tetragonal CaPdN (P4/nmm, no. 129) / r2SCAN+rVV10 / spin polarisation of the current, negative for the minority spin: -97 % / root-mean-square Fermi velocity: 1.93 10⁵ m/s / lowest plasma frequency of any direction: 2.18 eV / resistivity times mean free path: 22.4 10⁻¹⁶ Ω m² / resistivity times mean free path, along the best axis: 21.8 10⁻¹⁶ Ω m² / resistivity times mean free path, along the worst axis: 22.7 10⁻¹⁶ Ω m²
CaBe2Ge2-type NdNi2As2 / r2SCAN / spin polarisation of the current, negative for the minority spin: 0.0 %
hexagonal MnNiP (P-62m, no. 189) / r2SCAN / spin polarisation of the current, negative for the minority spin: 0.0 % / lowest plasma frequency of any direction: 1.59 eV / highest plasma frequency of any direction: 2.00 eV / resistivity times mean free path: 37.5 10⁻¹⁶ Ω m² / resistivity times mean free path, along the best axis: 33.1 10⁻¹⁶ Ω m² / resistivity times mean free path, along the worst axis: 51.1 10⁻¹⁶ Ω m²
orthorhombic WPt (Pmma, no. 51) / r2SCAN / spin polarisation of the current, negative for the minority spin: 0.0 %
tetragonal Y8Ge5C2 (I-4, no. 82) / r2SCAN / spin polarisation of the current, negative for the minority spin: 0.0 % / lowest plasma frequency of any direction: 1.69 eV / highest plasma frequency of any direction: 1.94 eV / resistivity times mean free path: 37.8 10⁻¹⁶ Ω m² / resistivity times mean free path, along the best axis: 31.4 10⁻¹⁶ Ω m² / resistivity times mean free path, along the worst axis: 42.1 10⁻¹⁶ Ω m²
Cs2Cd6As5 (R3m) / r2SCAN / spin polarisation of the current, negative for the minority spin: 0.0 % / lowest plasma frequency of any direction: 0.24 eV / highest plasma frequency of any direction: 1.82 eV / resistivity times mean free path: 66.1 10⁻¹⁶ Ω m² / resistivity times mean free path, along the best axis: 44.6 10⁻¹⁶ Ω m² / root-mean-square Fermi velocity: 2.80 10⁵ m/s
LaAuBi2 (P4/nmm) / r2SCAN+rVV10 / spin polarisation of the current, negative for the minority spin: 0.0 % / root-mean-square Fermi velocity: 7.63 10⁵ m/s / lowest plasma frequency of any direction: 2.72 eV / resistivity times mean free path: 22.5 10⁻¹⁶ Ω m² / resistivity times mean free path, along the best axis: 18.6 10⁻¹⁶ Ω m² / resistivity times mean free path, along the worst axis: 38.5 10⁻¹⁶ Ω m²
hexagonal Ca2La3Ge3 (P6_3/mcm, no. 193) / r2SCAN / spin polarisation of the current, negative for the minority spin: 36 % / lowest plasma frequency of any direction: 1.16 eV / highest plasma frequency of any direction: 1.35 eV / resistivity times mean free path: 120.8 10⁻¹⁶ Ω m² / resistivity times mean free path, along the best axis: 118.2 10⁻¹⁶ Ω m² / resistivity times mean free path, along the worst axis: 122.1 10⁻¹⁶ Ω m²